First-principles data

Al4SrO7 (space group C2/c), neutral vacancy on the Al sublattice (V_{Al}) (site 2 of 2), 24-atom cell by HSE06@PBE => calculated widest gap near the Fermi level 3.192 eV, calculated gap between filled and empty levels 1.002 eV, net spin moment of the cell 3 μB, largest spin moment on one atom 0.444 μB [expt.: Al4SrO7 (C2/c): optical gap = 5.11 eV (powder, doped with 15% Dy3+, combustion synthesis, UV absorption)]